Calculated properties

According to r2SCAN+rVV10, the reaction O-H* + Sn(tBu)(NMe2)3 → O-Sn(tBu)(NMe2)2* + HNMe2 (first ligand exchange) on hydroxylated bixbyite In₂O₃(111), OH_br density = 3.4 nm⁻² (br = bridging) (1.78 nm² simulation cell) has a H-N distance at the transition state (a bond that the reaction forms) of 1.36 Å, a Sn-O distance at the transition state (a bond that the reaction forms) of 2.19 Å, a O-H distance at the transition state (a bond that the reaction breaks) of 1.14 Å, a Sn-N distance at the transition state (a bond that the reaction breaks) of 2.21 Å and a lower bound on the transition state's imaginary frequency of 138 cm-1.